First-principles data

formula & space group & case & method & remark & result \\
\hline
Ca4PtAu & P4/mmm & (101) surface, 16.2 Å film & DFT-HSE06 & - & electronic DOS in a window of about ±0.2 eV centered on the Fermi energy 0.341 states/eV per atom \\
yttrium carbide (Y$_3$C) & #71 & (010)-oriented surface, film 5.0 angstroms in thickness & DFT-PBEsol & - & surface energy γ 0.91 J/m² \\
intermetallic Y$_4$ScCu$_5$(101) slab & #123 & film 13.3 angstroms in thickness & DFT (LDA) & - & electron work function 3.68 eV \\
LaYPS & #160 & - & DFT (LDA) & doubtful: it includes the strain energy of another functional's geometry & enthalpy of formation -2.00 eV per atom \\
lithium hafnium chloride & #148 & - & rVV10 & - & bulk modulus B 20 GPa \\
HfZnAl2 & P4/mmm & In substituting for Zn, 1 in 8 & SCAN+rVV10 & - & electronic DOS in a window of about ±0.4 eV centered on the Fermi energy 0.261 states/eV per atom \\
intermetallic Zr$_2$FePd$_9$ & #123 & tantalum substituting for zirconium, site fraction 1/4 & DFT-PBEsol & - & electronic DOS in a window of about ±0.4 eV centered on the Fermi energy 0.474 states/eV per atom; spin polarization near the Fermi level -49.25 %; net magnetic moment of the simulation cell (spin only) 8.916 μB; largest on-site spin moment 3.463 μB \\
intermetallic PtNiCu$_2$ & #139 & palladium substituting for nickel, site fraction 1/8 & DFT-HSE06 & - & electronic DOS in a window of about ±0.4 eV centered on the Fermi energy 0.267 states/eV per atom; spin polarization near the Fermi level -9.82 %; net magnetic moment of the simulation cell (spin only) 7.257 μB; largest on-site spin moment 0.978 μB \\
TiMnSb & P4/nmm & (100) surface, 4.1 Å film & BLYP & - & electronic DOS in a window of about ±0.2 eV centered on the Fermi energy 1.099 states/eV per atom \\
Fe4PdPtB4 & P4/m & - & r²SCAN+SOC & - & electronic DOS in a window of about ±0.4 eV centered on the Fermi energy 0.574 states/eV per atom; largest on-site spin moment 2.636 μB; maximum absolute m$_{orb}$ over all atomic sites 0.052 μB; mixing enthalpy with respect to P4/mbm Fe$_2$PdB$_2$ and P4/mbm Fe$_2$PtB$_2$ 1.725 meV/atom \\
delafossite LaCuO$_2$ & #166 & vanadium substituting for copper, site fraction 1/8 & DFT-HSE06 & doubtful: differences from other cells or methods may come from unequal k-meshes, smearings or other settings & largest on-site spin moment 1.504 μB \\
lanthanum iridium palladium telluride (La$_4$IrPdTe$_2$) & #10 & neutral tellurium antisite on the iridium site, 32-atom cell, chemical potentials of the pure elements & vdW-DF3-opt2 & doubtful: it includes the strain energy of another functional's geometry & energy of formation -1.70 eV \\